Computed values

* gas-phase dissociative ionization e⁻ + WCl5(NEt2) → WCl4(NEt2)⁺ + Cl + 2 e⁻: r²SCAN-D4//ωB97X-D3(BJ) (remark: not checked against measurements) thermochemical threshold at 0 K 9.82 eV
* SnF₄ surface with (001) orientation, reaction Sn* + 4 F* + 2 Si(CH3)3(OCH3)(g) → Sn vacancy + SnF2(OCH3)2(g) + 2 SiF(CH3)3(g) at a top Sn atom (originally bonded to 6 F), in-plane supercell area: 1.65 nm2: HSE06-D3(BJ)//r²SCAN+rVV10 (remark: r2SCAN+rVV10 missed its lab check on which materials etch) ΔE_overall per atom removed 3.46 eV
* AuAl2 in Fm-3m, free-standing 0.5 nm thick (100) film, 3 atomic layers, both faces Al-terminated: PBEsol on rescaled r²SCAN geometries (remark: this method missed its lab check on elements' work functions) work function 4.28 eV
* HI* → H* + I* on PF₃-precovered Ir(111) (2.9 PF₃/nm²), periodic surface cell of 1.03 square nanometres: harmonic transition-state theory on optB88-vdW//rev-vdW-DF2 (remark: the same calculation in rev-vdW-DF2 missed its lab check on clean surfaces' barriers; the saddle is mainly another motion than the bond's breaking) log10(k1/s⁻¹), forward step, T = 200 °C 11.2, log10(k1/s⁻¹), forward step, T = 300 °C 11.5, log10(k1/s⁻¹), forward step, T = 400 °C 11.6, log10 of the reverse rate constant in s⁻¹ at 300 °C, per site at unit coverages -1.2
* SiHCl₂ on silicon-terminated CoSi₂(111) with a pre-existing acetylacetonate (acac) coverage of 3.4 per nm², 1.49 nm² cell, acac: acetylacetonate: rev-vdW-DF2 (remark: the surface itself rearranges; the layer has a lower arrangement that the search missed) sum of net atomic Bader charges over the adsorbate -0.54 e, work function shift upon adsorption 0.08 eV, wavenumber of the stiffest harmonic adsorbate mode 2369 1/cm
* polar orthorhombic (Pca21) Hf0.25Zr0.75O2 with Mg on 3.12% of the cation sites and compensating vacancies on 1.56% of the O sites, stress-free, one quasi-random Zr24Hf7MgO63 cell: r²SCAN+rVV10 (remark: not checked against measurements) VRH bulk modulus 209 GPa, GH 105 GPa
* a-GaZnO (Ga:Zn = 1:2), Zn atom (with a share of the trapped electrons; neighbours O at 2.00, 2.18 and 2.19 Å; nearest metal Ga at 2.52 Å; 1.5 Å from the defect) at an O vacancy (charge 0; the missing O was bonded to 2 Ga and 1 Zn; nearest metals Zn at 1.5 Å, Ga at 1.9 Å, Ga at 2.4 Å, Zn at 3.2 Å and Zn at 3.4 Å): r²SCAN (remark: such values missed their lab check; a learned potential made the glass) C_Q(⁶⁷Zn) -28.0 MHz, electric field gradient asymmetry parameter 0.11
* α-cristobalite SiO₂(101) surface with 4.9 single silanol groups per nm², band of the rock of CH3 bonded to N (mixed with the antisymmetric deformation of CH3 bonded to N; the highest in wavenumber of 3 such; 3 modes per cell) at the reacting site after the step Mg-O-H* + Hf(NMe2)4 → Mg-O-Hf(NMe2)3* + HNMe2 (earlier: MgCp2 binds at O-H and loses Cp as CpH, then H2O replaces the grafted group's Cp with OH, releasing CpH), slab model with a cell area of 1.6 nm²: r²SCAN+rVV10 (remark: such values missed their lab check in r2SCAN+rVV10; the product may have lower forms) intensity-weighted band center in the harmonic approximation 1275 1/cm
* a-In–Ga–Zn–O with cation ratio In:Ga:Zn = 2:1:3, O atom (neighbours Zn at 1.92 Å (which has 4 O), Zn at 2.00 Å (4 O), Zn at 2.16 Å (4 O), In at 2.16 Å (5 O); 2.33 Å from the defect) at an O vacancy holding one H (charge +1; as H on metal; the missing O was bonded to 3 In and 1 Zn; nearest metals In at 2.0 Å, Zn at 2.3 Å, In at 2.4 Å, In at 2.5 Å and Zn at 2.8 Å): LAK on r²SCAN geometries (remark: such values missed their lab check; a learned potential made the glass) ¹⁷O quadrupole coupling constant (C_Q) 1.54 MHz, electric field gradient asymmetry parameter 0.61
* Ga₂O₃ in the amorphous state, Ga atom (bonded to 5 O; 3.33 Å from the defect) at interstitial H (charge +1; as a hydroxyl; nearest metals Ga at 2.4 Å, Ga at 2.4 Å, Ga at 2.8 Å, Ga at 3.0 Å and Ga at 3.3 Å): LAK on r²SCAN geometries (remark: such values missed their lab check; a learned potential made the glass) NQCC C_Q for Ga-71 17.2 MHz
* monoclinic ZrO2 in P21/c, Au on Zr's site, charge 0, spin 1/2, about C1 symmetry, nucleus: O with 2 Zr at 2.08 to 2.12 Å and 1 O at 2.38 Å, with the most spin: r²SCAN on HSE06 geometries (remark: this charge is never the stable one) ¹⁷O quadrupole coupling constant -12.3 MHz, net unpaired spin inside the atomic Voronoi polyhedron 0.737 electrons
* the reaction Ni(Me-amd)2* → Ni(Me-amd)* + Me-amd* on Al/Ni-terminated NiAl(110) precovered with 2.4 Me-amd per nm², 1.64 nm² cell, Me-amd: N,N'-dimethylacetamidinate: harmonic transition-state theory on RPBE//rev-vdW-DF2 (remark: an adsorbed state may be short-lived; the barrier may be far too high, as the path may not begin at the reactant's lowest pose; the saddle has no imaginary mode on a rigid slab; may be too fast, as any rise to the separated fragments isn't counted; the reactant is unbound in this method, so this means little) log10(k1/s⁻¹), forward step, T = 200 °C 13.0, log10(k1/s⁻¹), forward step, T = 300 °C 13.1, log10(k1/s⁻¹), forward step, T = 400 °C 13.1